Within HSE, Ca2OsBiO6 [R-3] (-2% biaxial strain in the (0001) plane) is found to have a magnetic moment of 0.3 μ_B/atom.
BiFe$_2$SbO$_8$ [Immm] was studied in mBEEF, where its magnetic moment equals 0.0 μ_B/atom.
Sn$_2$CoCu$_4$Ag [Pmm2] (-2% biaxial strain in the (010) plane) was studied in optPBE-vdW (remark: doubtful), where its magnetic moment equals 0.1 μ_B/atom.
Co$_4$LaSi [Cmmm] was studied in LDA, where its magnetic moment equals 0.4 μ_B/atom.
GdVO4 [I41/amd] (-1.5% biaxial strain in the (100) plane) was studied in HSE, where its magnetic moment equals 1.2 μ_B/atom.
CmCl$_3$ [P6$_3$/m] (+3.6% shear strain between [11-20] and [1-100]) was studied in r²SCAN, where its magnetic moment equals 1.8 μ_B/atom.
Ni$_2$PtCo$_2$Cu$_3$ [Fmmm] was studied in r²SCAN, where its magnetic moment equals 0.7 μ_B/atom.
NiLa$_2$O$_4$ [I4/mmm] was studied in GGA-PBEsol (remark: not the ground state), where its magnetic moment equals 0.1 μ_B/atom.
Within GGA-PBEsol, VCrIr6 [P4/mmm] is found to have a magnetic moment of 0.2 μ_B/atom.
MoFe4Au [F-43m] was studied in r²SCAN+SOC (remark: doubtful: the result may owe much to the strain of another method's geometry), where its magnetic moment equals 1.2 μ_B/atom.
Within HSE12, Fe$_2$Si [P$\bar{3}$m1] (+1.6% uniaxial strain along [0001]) is found to have a magnetic moment of 1.6 μ_B/atom.
Within r²SCAN, PdMnCo$_2$ [P4/nmm] is found to have a magnetic moment of 1.9 μ_B/atom.
K2BaIrO4 [I-4m2] was studied in SCAN, where its magnetic moment equals 0.0 μ_B/atom.
NiPd$_2$MnFe$_4$ [P4/mmm] was studied in GGA-PBEsol, where its magnetic moment equals 2.0 μ_B/atom.
Fe5Co6In [Immm] (+1.6% biaxial strain in the (001) plane) was studied in BEEF-vdW, where its magnetic moment equals 2.0 μ_B/atom.
Within PBEsol+SOC, BiMnRb [P4/nmm] is found to have a magnetic moment of 0.0 μ_B/atom.
Within HSE, InFe$_6$Ge [P4/mmm] (+4.5% shear strain between [110] and [001]) (remark: doubtful: it relaxed to a cell whose proportions differ from the given one's by over 8%) is found to have a magnetic moment of 2.2 μ_B/atom.
YGdO$_4$ [Cm] was studied in TASK, where its magnetic moment equals 1.2 μ_B/atom.
Within optB88-vdW, Zr4FeCu3 [P4/mmm] is found to have a magnetic moment of 0.0 μ_B/atom.
RuMn$_7$ [Im$\bar{3}$m] was studied in HSE, where its magnetic moment equals 3.7 μ_B/atom.
Within BLYP, Al$_4$CuMn$_3$ [Pmmm] is found to have a magnetic moment of 0.6 μ_B/atom.
InV$_2$O$_6$ [C2/m] (+1.5% biaxial strain in the (001) plane) was studied in GGA-PBEsol, where its magnetic moment equals 0.1 μ_B/atom.
Ni$_5$B$_2$ [Cmmm] (spins ferromagnetic) was studied in LDA, where its magnetic moment equals 0.1 μ_B/atom.
Heusler Mn2VAl [Fm-3m] was studied in r²SCAN (remark: doubtful), where its magnetic moment equals 1.0 μ_B/atom. Experiment gives Mn2VAl (Fm-3m) a saturation moment per atom of 0.455 μB (L2_1).